Simulation summary

HSE06 gives Ag1 Cu3 Ni2 [P6/mmm] a Hill-averaged shear modulus G$_H$ of 56.08 GPa, an E$_{VRH}$ of 146.2 GPa, a C$_{11}$ of 199.0 GPa, a C$_{12}$ of 95.22 GPa, a C$_{13}$ of 68.83 GPa and a C$_{33}$ of 249.9 GPa. PET-OMat-S+D3(BJ) (machine-learned potential) predicts that CdHgZn2Te4 [P-42m] has a Hill-averaged shear modulus G$_H$ of 16.57 GPa, an E$_{VRH}$ of 44.12 GPa, a C$_{11}$ of 55.98 GPa, a C$_{12}$ of 36.77 GPa, a C$_{13}$ of 37.35 GPa and a C$_{33}$ of 57.21 GPa. MACE-MPA-0 (machine-learned potential) predicts that PbB2HfSe6 [R-3] has a Hill-averaged shear modulus G$_H$ of 16.04 GPa, an E$_{VRH}$ of 42.66 GPa, a C$_{11}$ of 77.89 GPa, a C$_{12}$ of 35.22 GPa, a C$_{13}$ of 29.19 GPa and a C$_{33}$ of 47.90 GPa. PET-MAD-S 1.6 (machine-learned potential) predicts that Cu1 Nb1 [P6$_3$/mmc] (remark: doubtful: it relaxed to a cell whose proportions differ from the given one's by over 8%) has a Hill-averaged shear modulus G$_H$ of 34.82 GPa, an E$_{VRH}$ of 96.65 GPa, a C$_{11}$ of 205.6 GPa, a C$_{12}$ of 180.3 GPa, a C$_{13}$ of 98.97 GPa and a C$_{33}$ of 168.2 GPa.